DFT results

Compound  Space group  Case  Theory  Calculated band gap [eV]  observed
orthorhombic LiGaSeS  I212121  (001) plane strained biaxially by -0.75%  DFT-LDA  2.4  -
tetragonal MgZnSe2  P-4m2  -  DD-r²SCANH  3.4  -
In3P2As  Imm2  -  HSE12s  1.1  -
triclinic AgAlCl3Br  P1  -  GW (G0W0 from HSE06)  6.5  -
tetragonal TiVW6  P4/mmm  -  HISS+SOC  0.0  -
HgZnSSe  P3m1  +3% biaxial strain in the (0001) plane, other dimensions held  AM05  0.0  -
monoclinic SnGe2S6  C2/c  -  GW (G0W0 from r²SCAN)  3.3  -
Ca2Sc3GaTe8  Pm  on the lattice of Ca2Al3GaTe8  hybrid DFT (HSE06)  1.6  -
hexagonal Li10N3Br  P-6m2  biaxially strained by +2% in the (0001) plane, cell otherwise fixed  DSH  3.1  -
tetragonal Li2CdSiSe4  I-4  -  r²SCAN50  5.9  -
chalcopyrite ZnGeP2  I-42d  +2.25% shear strain between [100] and [001]  DFT (PBEsol)  1.0  unstrained ZnGeP2 (chalcopyrite, I-42d): band gap 2.2 eV (298 K)
tetragonal Ta3Pd2Zn  P4mm  -  hybrid DFT (HSE06)  0.0  -
MgCu5  P-62m  -  WC  0.0  -
monoclinic Cs2Ge2BrCl5  Cm  -  evGW0@r²SCAN  4.7  -
rhombohedral CsAuF6  R-3m  biaxially strained by +1% in the (0001) plane, cell otherwise fixed  hybrid DFT (HSE06)  4.8  -
rhombohedral La2CoNiO6  R-3  sheared by +3.6% between the [11-20] and [1-100] axes  hybrid DFT (HSE06)  1.1  -